We ran MACE-MPA-0+D3(BJ) (machine-learned potential) on trigonal Bi4Mg4SrBa [P-3m1, no. 164] (uniaxial strain ε = -1.2% along [1-100]) and found that its strain energy is 0.753 meV per atom and its uniaxial stress (tension positive) is -0.620 GPa. We ran DFT (LDA) on tetragonal SnPb4S3Te2 [I4mm, no. 107] (under biaxial strain of +1.5% in the (001) plane) and found that its strain energy is 4.992 meV per atom and its mean in-plane stress σ∥ (positive = tensile) is 1.914 GPa. When orthorhombic silicon(IV) oxide [C2221, no. 20] (under biaxial strain of -4.5% in the (100) plane, other dimensions fixed) is calculated with non-SCC DFTB (tight binding), the strain energy is 18.08 meV per atom and the mean in-plane stress σ∥ (positive = tensile) is -4.873 GPa. When orthorhombic AgNa3S2 [Ibam, no. 72] (under biaxial strain of +0.5% in the (001) plane) is calculated with SevenNet-l3i5 (machine-learned potential), the strain energy is 0.167 meV per atom and the mean in-plane stress σ∥ (positive = tensile) is 0.225 GPa. When monoclinic GeSiO4 [P21, no. 4] (under biaxial strain of -1.5% in the (001) plane) is calculated with PET-OMat-S+D3(BJ) (machine-learned potential), the strain energy is 1.164 meV per atom and the mean in-plane stress σ∥ (positive = tensile) is -0.892 GPa. When monoclinic MoW2Si6 [C2/m, no. 12] (uniaxial strain ε = +2.4% along [001]) is calculated with DFT-PBE, the strain energy is 8.556 meV per atom and the uniaxial stress (tension positive) is 8.315 GPa. When In6P5As [C222] (-2.4% biaxial strain in the (001) plane) is calculated with DFT-PBE, the strain energy is 8.384 meV per atom and the mean in-plane stress σ∥ (positive = tensile) is -2.124 GPa. When a two-dimensional crystal of tin(II) oxide (uniaxial Δa/a0 = +1%, with a the shortest lattice vector) is calculated with DFT-PBEsol, the strain energy is -0.056 meV per atom and the uniaxial stress (tension positive) is -0.067 N/m.